{"formula": "CoOF", "sg": "P4_12_12, #92", "case": "constrained to the TiOF lattice", "xc": "r²SCAN", "mean distance to the nearest neighbour [Å]": 1.862, "mean distance from the Co site to its 6 nearest neighbours [Å]": 2.038}
{"formula": "HgSn2Se3 (mercury tin selenide)", "sg": "I4/mmm, #139", "xc": "PBEsol", "density of states within about 0.2 eV of the Fermi level [states/eV per atom]": 0.323, "shear modulus (Hill average) [GPa]": 17.94, "Young's modulus (Hill average) [GPa]": 48.89, "elastic constant C11 [GPa]": 88.91, "elastic constant C12 [GPa]": 56.99, "elastic constant C13 [GPa]": 39.59}
{"formula": "Ba2In2O5 (barium indium oxide)", "sg": "C2/m, #12", "xc": "HSE06", "onset of strong absorption (10 per μm) [eV]": 4.231, "reflectance at 589 nm [%]": 10.99, "refractive index at 589 nm": 1.992, "extinction coefficient at 589 nm": 0.000, "refractive index at 193 nm": 2.297, "extinction coefficient at 193 nm": 0.650}
{"formula": "NaRuS2 (sodium ruthenium sulfide)", "sg": "P-3m1, #164", "xc": "r2SCAN-L", "density of states within about 0.2 eV of the Fermi level [states/eV per atom]": 1.143, "mean Fermi velocity [10⁵ m/s]": 1.743}
{"formula": "Ag2SiSe3", "sg": "Cc", "xc": "TASK", "mean electron mass [electron masses]": 0.19}
{"formula": "NiCu4Al2", "sg": "R-3m", "xc": "SG4", "computed band gap [eV]": 0.00}
{"formula": "ordered GaTe0.625Se0.375", "sg": "Pm, #6", "case": "ordered Pm structure with 36% unlike-atom pairs", "xc": "r2SCAN+D3(BJ)", "volume [Å³ per atom]": 28.2}
{"formula": "Hf3PtS6Se2", "sg": "C2/m", "xc": "vdW-DF", "remark": "doubtful: it includes the strain energy of another functional's geometry", "energy of formation [eV per atom]": -1.32}
{"formula": "PtHf3S7Se", "sg": "P3m1, #156", "xc": "TASK", "computed smallest direct gap [eV]": 1.964}
{"formula": "Y-Fe-In compound Y3FeIn5", "sg": "P-62m, #189", "xc": "HSE06", "remark": "not the ground state", "density of states within about 0.2 eV of the Fermi level [states/eV per atom]": 0.335, "spin polarisation near the Fermi level [%]": 6.32, "largest spin moment on one atom [μB]": 3.260}
{"formula": "InAgMgSe2S", "sg": "P1, #1", "case": "ordered P1 structure with 50% unlike-atom pairs", "xc": "PBEsol", "energy relative to the Cm order [meV/atom]": -12.93}
{"formula": "Ni-Cu-Ga compound Ni5CuGa4", "sg": "P4/mmm, #123", "case": "(001)-plane biaxial strain: -2.4%", "xc": "r²SCAN", "remark": "doubtful", "energy relative to the unstrained cell [meV/atom]": 3.387}